Computed values

Compound, Symmetry, Case, Method, Remark, Result
monoclinic LaLuTa2O8, "C2, #5", (100)-plane biaxial strain: -1.2%, MACE-MPA-0 (machine-learned potential), -, "energy relative to the unstrained cell 2.978 meV/atom; mean in-plane stress, positive in tension -3.153 GPa"
rhombohedral Cs4SnGeBr12, "R-3m, #166", +2.25% shear deformation between [1-100] and [0001], SevenNet-0 (machine-learned potential), -, energy relative to the unstrained cell 0.136 meV/atom; shear stress 0.050 GPa
cubic Ba2ZrSnO6, "Fm-3m, #225", (001)-plane biaxial strain: -1%, rigid-ion Morse (force field), -, "energy relative to the unstrained cell 3.211 meV/atom; mean in-plane stress, positive in tension -3.657 GPa"
orthorhombic HfSn2SiO8, "Cmm2, #35", "ε = -2.25% along [010], all other strain components zero", SevenNet-l3i5+D3(BJ) (machine-learned potential), -, "energy relative to the unstrained cell 8.952 meV/atom; uniaxial stress, positive in tension -11.73 GPa"
Cs-I, -, (111)-plane biaxial strain: -3%, DFT-PBE, doubtful, energy relative to the unstrained cell 1.789 meV/atom
tetragonal CaMnSe3, "I4/m, #87", "(110) biaxial strain, ε∥ = +1.5%, ε⊥ = 0", SevenNet-l3i5 (machine-learned potential), not the ground state; doubtful: it relaxed to a cell whose proportions differ from the given one's by over 8%, "energy relative to the unstrained cell 4.410 meV/atom; mean in-plane stress, positive in tension 1.984 GPa"
orthorhombic Ba2SrTi3O9, "Cmmm, #65", +1.6% [100] uniaxial strain, SevenNet-l3i5 (machine-learned potential), -, "energy relative to the unstrained cell 2.528 meV/atom; uniaxial stress, positive in tension 3.926 GPa"
Pb2Sn2S2TeSe, Pmm2, +1% biaxial strain in the (001) plane, DFT-PBE, -, "energy relative to the unstrained cell 1.265 meV/atom; mean in-plane stress, positive in tension 0.715 GPa"
tetragonal W7Mo, "P-4m2, #115", -1% [110] uniaxial strain, PET-MAD-S 1.6 (machine-learned potential), -, "energy relative to the unstrained cell 1.511 meV/atom; uniaxial stress, positive in tension -2.980 GPa"
orthorhombic PtSi, "Pnma, #62", "(001) biaxial strain, ε∥ = -3.6%, ε⊥ = 0", SevenNet-l3i5 (machine-learned potential), -, "energy relative to the unstrained cell 47.53 meV/atom; mean in-plane stress, positive in tension -15.31 GPa"
tetragonal SnSi3, "P-4m2, #115", +3.6% shear deformation between [100] and [001], DFT-PBE, -, energy relative to the unstrained cell 5.426 meV/atom; shear stress 2.020 GPa
rhombohedral IrCo3Si4, "R3, #146", "(0001) biaxial strain, ε∥ = -3%, ε⊥ = 0", MACE-MPA-0 (machine-learned potential), -, "energy relative to the unstrained cell 41.85 meV/atom; mean in-plane stress, positive in tension -21.53 GPa"
monoclinic Ni4GeSi3, "Pm, #6", (001)-plane biaxial strain: -1.2%, PET-OMat-S (machine-learned potential), -, "energy relative to the unstrained cell 2.591 meV/atom; mean in-plane stress, positive in tension -2.842 GPa"
monoclinic MgZn5O6, "Cm, #8", +2.4% [001] uniaxial strain, MACE-MPA-0 (machine-learned potential), -, "energy relative to the unstrained cell 2.271 meV/atom; uniaxial stress, positive in tension 2.491 GPa"
hexagonal Na2MgSn, "P63/mmc, #194", -1% [0001] uniaxial strain, MACE-MPA-0+D3(BJ) (machine-learned potential), -, "energy relative to the unstrained cell 0.359 meV/atom; uniaxial stress, positive in tension -0.446 GPa"
wurtzite InSb, "P63mc, #186", (10-10)-plane biaxial strain: +2%, DFT-PBE, -, "energy relative to the unstrained cell 6.251 meV/atom; mean in-plane stress, positive in tension 1.369 GPa"